| formula | space group | case | method | remark | result |
|---|---|---|---|---|---|
| pristine RuAl (110) facet | - | surface Ru atom (bonded to 6 Al and 4 Ru, and to Cl of the adsorbate; 0.2 Å above the adsorbate-free surface's top heavy atom; one of 4 alike) beside intact adsorbed WCl5, 1.00 nm⁻² coverage | r2SCAN on r2SCAN+rVV10 geometries | at best metastable, as a reacted form is lower | ground-state Bader charge of Ru -1.40 e; Ru local magnetic moment (spin part, ground state) -0.22 μB |
| Ru(0001) with a quarter monolayer of atomic oxygen adsorbed at hcp hollows in a (2×2) arrangement | - | surface Ru atom (bonded to 9 Ru, and to N of the adsorbate; 1.1 Å below the adsorbate-free surface's top heavy atom) beside intact adsorbed pyridine, 0.99 nm⁻² coverage | r2SCAN on r2SCAN+rVV10 geometries | - | ground-state Bader charge of Ru 0.14 e; q_Bader(Ru) with the core hole (hole charge included) -0.15 e |
| dimolybdenum carbide | Pbcn, no. 60 | vacancy-mediated ruthenium diffusion, Mo-site substitution plus Mo vacancy, a < c < b cell convention | DFT (r2SCAN) | - | Bader charge on Ru at the saddle point 0.19 e; magnetic moment of Ru at the transition state 0.46 μB; V_rel (saddle point) -2.8 Å^3; shortest Ru–C separation in the transition-state geometry 1.97 Å; shortest Ru–Mo separation in the transition-state geometry 2.45 Å |
| interstitial Ru in amorphous Ni60Nb40 | - | largest-void insertion with ionic relaxation, mean of the per-site values | DFT (r2SCAN) | a learned potential made the glass | Bader effective charge of Ru at the easiest hop's saddle, positive for electron loss -0.78 e; QTAIM atomic volume of Ru at the saddle point of the hop with the smallest migration barrier 17.4 Å^3; Ru magnetic moment at the saddle point of the easiest hop 0.0 μB; dNN(Ru) at the saddle point of the lowest-barrier hop 2.38 Å |
| Ta4N3 | I4/mmm, no. 139 | ruthenium interstitial, chemically ordered alloy | DFT (r2SCAN) | - | partial charge on ruthenium from Bader analysis -1.42 e; Ru site moment, m(Ru) 0.0 μB; trace of the relaxation volume tensor 16.7 Å^3; nearest Ru–Ta separation 2.30 Å |
| interstitial Ru in amorphous MgSiO3 | - | in the +3 charge state, mean over the most stable site of each cell | DFT (r2SCAN) | a learned potential made the glass | atoms-in-molecules (AIM) charge on Ru 1.54 e; total spin moment of the cell 1 μB |
| one ruthenium atom on an unsupported hexagonal BN monolayer with a 21.8° tilt boundary of five- and seven-membered rings, with B-B bonds | - | as adsorbed, bottom-side approach | r2SCAN+rVV10 | - | atoms-in-molecules (AIM) charge on Ru 0.36 e; Hirshfeld magnetic moment of Ru 1.91 μB; total spin moment of the cell 2 μB; closest Ru–B distance 2.33 Å; closest Ru–N distance 2.38 Å |
| ditantalum nitride | P-31m, no. 162 | vacancy-mediated ruthenium diffusion, substitutional on the Ta site, paired with V_Ta | DFT (r2SCAN) | - | Bader charge on Ru at the saddle point -0.36 e; magnetic moment of Ru at the transition state 0.0 μB; V_rel (saddle point) -3.9 Å^3; shortest Ru–N separation in the transition-state geometry 2.11 Å; shortest Ru–Ta separation in the transition-state geometry 2.51 Å |
| pristine TiN (100) facet | - | Ru atom (in O3Ru; bonded to 3 O, and to N of the surface) of the adsorbed product of the step RuO4 → RuO3* + O*, 0.86 nm⁻² coverage | r2SCAN on r2SCAN+rVV10 geometries | may be in another magnetic state; the product may have lower forms | ground-state Bader charge of Ru 1.00 e; q_Bader(Ru) with the core hole (hole charge included) 0.66 e; extra electrons in the adsorbate's Bader volumes with the core hole relative to the ground state (overestimate of charge transfer) 1.17 |
| amorphous SiO2 with 2.1 OSiMe3 and 2.1 OH per nm² | - | Ru atom (in O4Ru; bonded to 4 O) of reacted RuO4 (turned into CH3O4Ru (with CH3 from the slab, on Si)), 0.69 nm⁻² coverage | r2SCAN on r2SCAN+rVV10 geometries | one small patch, and a learned potential made the glass; the surface is metastable, as it has a lower form; other products may be lower; less sure, as electrons probably drifted into a level that the hole pulls down | q_Bader(Ru) with the core hole (hole charge included) 1.51 e; extra electrons in the adsorbate's Bader volumes with the core hole relative to the ground state (overestimate of charge transfer) 0.47 |
| nickel monosilicide | Pnma, no. 62 | ruthenium-on-silicon substitution | DFT (r2SCAN) | - | partial charge on ruthenium from Bader analysis -0.28 e; Ru site moment, m(Ru) 0.0 μB; trace of the relaxation volume tensor 1.6 Å^3; nearest Ru–Ni separation 2.42 Å; nearest Ru–Si separation 2.49 Å |
| an extra Ru atom in amorphous LaAlO3 | - | charge 0, mean over cells | DFT (r2SCAN) | a learned potential made the glass | Bader charge of Ru at the start of migration 0.21 e; total magnetisation at the starting point of the migration path 0 μB; minimum Ru–neighbour separation at the beginning of the migration path 2.10 Å; strain energy of the glass in the initial state of migration 1.25 eV |